Computed values

Within LDA, a gold atom occupying a silver lattice site (AuAg) in AgGa₆Sn (space group No. 123) (1 of 4 replaced) is found to have a density of electronic states g(E) within roughly 0.4 eV on either side of the Fermi level of 0.372 states/eV per atom.
A fluorine atom occupying a nitrogen lattice site (FN) in HfNZr₂ (space group No. 166) (1 of 7 replaced) was studied in r²SCAN, where its density of electronic states g(E) within roughly 0.4 eV on either side of the Fermi level equals 0.871 states/eV per atom.